- GaB3P4 in No. 38: r²SCAN ΔHf -0.17 eV/atom
- Zr4TiIn3 in No. 139, (100) slab, t_film = 8.7 Å: HSE06 density of electronic states g(E) within roughly 0.2 eV on either side of the Fermi level 0.773 states/eV per atom
- HfZr2TiTe8 in No. 10, nanosheet, thickness of 2 layers: MVS (remark: doubtful) density of electronic states g(E) within roughly 0.2 eV on either side of the Fermi level 0.202 states/eV per atom
- Cs4ZnAs2 in No. 166, (11-20) slab, t_film = 9.2 Å: HSE06 valence band maximum below the vacuum level 2.68 eV
- Cd6SSeTe4 in No. 156, Va(Cd)^× (site 6 of 6), supercell size: 36 atoms: N12 (remark: doubtful: the moment doesn't fit the electron count, so bands are partly filled on this k-mesh) net magnetic moment of the simulation cell (spin only) 1.078 μ_B, maximum site-projected spin moment 0.149 μ_B
- Y2PtIn in No. 123: PBEsol (remark: without LO-TO splitting) highest-frequency Γ mode without LO–TO splitting 173 cm^-1
- W2SSeTe2 in No. 156, As(S), substituted fraction x = 1/4: MACE-MPA-0+D3(BJ) (machine-learned potential) substitution energy 1.41 eV
- Rb2NiH4 in No. 139: PBEsol volume 19.2 A^3/atom